r2SCAN-D4/SMD//B3LYP-D4 gives the aqueous cleavage of the Ge-O bond of GeF3-OSi(OH)3 (a cluster model of a silicate of Ge) by HF2⁻ (3 further explicit waters, etchant at 1 mol/L, associative path) (remark: this method missed its lab check) a Gibbs energy barrier at 25 °C (largest rise from the reactants or any minimum reached first) of 40.0 kJ/mol and a log10 of the Eyring rate per bond in s⁻¹ (25 °C, 1 mol/L of etchant) of 5.8.